Compound, Space group, Theory, Result
monoclinic Au₂PtRhLa₄, P2/m, r²SCAN, compression modulus 66 GPa
monoclinic PtY₃Si₃, C2/m, r²SCAN, real dielectric function ε_1(633 nm) 6.6; absorptive part ε_2 of the complex permittivity for 633 nm light 14